gaseous Cr(CO)6, name: hexacarbonylchromium by ωB97M-V without VV10//ωB97X-D3(BJ) (remark: not checked against measurements) -> orientationally averaged static electronic polarizability 18.4 Å³
gaseous BH2Ph, name: phenylborane by ωB97M-V without VV10//ωB97X-D3(BJ) (remark: not checked against measurements) -> orientationally averaged static electronic polarizability 12.9 Å³
gaseous RhOI, name: iodooxorhodium by ωB97M-V without VV10//ωB97X-D3(BJ) (remark: not checked against measurements) -> orientationally averaged static electronic polarizability 11.4 Å³
gaseous SnMe3(OiPr), name: isopropoxotrimethyltin by ωB97M-V without VV10//ωB97X-D3(BJ) (remark: not checked against measurements) -> orientationally averaged static electronic polarizability 17.8 Å³
gaseous AlH2(vinyl), name: dihydrido(vinyl)aluminium by ωB97M-V without VV10//ωB97X-D3(BJ) (remark: not checked against measurements) -> orientationally averaged static electronic polarizability 8.18 Å³
gaseous nOctSH, name: 1-octanethiol by ωB97M-V without VV10//ωB97X-D3(BJ) (remark: not checked against measurements) -> orientationally averaged static electronic polarizability 18.6 Å³
gaseous GaMe(SiMe3), name: methyl(trimethylsilyl)gallium by ωB97M-V without VV10//ωB97X-D3(BJ) (remark: not checked against measurements) -> orientationally averaged static electronic polarizability 18.4 Å³
gaseous RhCp(py), name: (cyclopentadienyl)(pyridine)rhodium by ωB97M-V without VV10//ωB97X-D3(BJ) (remark: not checked against measurements) -> orientationally averaged static electronic polarizability 21.5 Å³
gaseous Mo(NtBu)2Br2, name: dibromobis(tert-butylimido)molybdenum by ωB97M-V without VV10//ωB97X-D3(BJ) (remark: not checked against measurements) -> orientationally averaged static electronic polarizability 30.8 Å³
gaseous LaMe3, name: trimethyllanthanum by ωB97M-V without VV10//ωB97X-D3(BJ) (remark: not checked against measurements) -> orientationally averaged static electronic polarizability 14.6 Å³
gaseous InMeBr, name: bromo(methyl)indium by ωB97M-V without VV10//ωB97X-D3(BJ) (remark: not checked against measurements) -> orientationally averaged static electronic polarizability 12.4 Å³
gaseous In(SiH3), name: (silyl)indium by ωB97M-V without VV10//ωB97X-D3(BJ) (remark: not checked against measurements) -> orientationally averaged static electronic polarizability 13.1 Å³